Pt4S2Se5Te (P3m1, #156), (0001) biaxial strain, ε = +1%
functional: r2SCAN+D3(BJ)
volume: 20.8 A^3/atom

B3N2P (Imm2, #44), (100) biaxial strain, ε = +3.6%
functional: r²SCAN
energy relative to the unstrained structure: 42.80 meV/atom
average in-plane stress (tensile positive): 23.44 GPa

CsCl-type LiPd (Pm-3m)
functional: DFT-LDA
average DOS within approximately ±0.2 eV of the Fermi level: 0.349 states/eV per atom
average Fermi velocity: 7.780 10⁵ m/s

Pt7Ni2 intermetallic (P-31m, #162)
functional: SevenNet-0 (machine-learned potential)
E_form: -0.01 eV/atom

AgHg2AlSe3S (Cm, #8)
functional: MS0
electron band mass: 0.07 m_0

LaPtBiO6 (P312)
functional: r2SCAN+rVV10
calculated band gap: 1.61 eV

AgCNS (R3m, #160)
functional: GGA-PBEsol
static dielectric constant κ: 5.7

IrAgCu3 (Cm), +3.6% biaxial strain in the (001) plane
functional: PET-OMAD-S (machine-learned potential)
volume: 13.7 A^3/atom

Ni3InSn2 intermetallic (P6/mmm, #191), (0001) biaxial strain, ε = -3%
functional: PET-OMat-S (machine-learned potential)
energy relative to the unstrained structure: 25.11 meV/atom
average in-plane stress (tensile positive): -8.119 GPa

B7N6P (R3m, #160)
functional: r²SCAN
average DOS within approximately ±0.4 eV of the Fermi level: 0.055 states/eV per atom

Mg4Nb2PdAu5 intermetallic (I4/mmm, #139)
functional: PET-OMat-S (machine-learned potential)
bulk modulus K: 107 GPa

BeHgPb2As4 (beryllium mercury lead arsenide) (I-42m, #121), keeping the BeHgSn2As4 lattice
functional: HSEsol
average DOS within approximately ±0.2 eV of the Fermi level: 0.041 states/eV per atom

AgCuZnGeTe4 (I-4, #82), (001) biaxial strain, ε = +1.5%
functional: r2SCAN-L
average DOS within approximately ±0.2 eV of the Fermi level: 0.094 states/eV per atom

Pb4CdTe3Se2 (C2/m, #12)
functional: r²SCAN
remark: doubtful
hole eff. mass (directional harmonic avg.): 0.213 m_0

zinc blende MgTe
functional: r²SCAN
ν_VRH: 0.338
polycrystalline longitudinal sound velocity: 3.878 km s⁻¹
transverse wave speed c_T in a polycrystalline solid: 1.919 km s⁻¹
Debye temperature from elastic constants: 198.5 K

BaNbBiO6 (P312)
functional: HSE
E_form: -2.09 eV/atom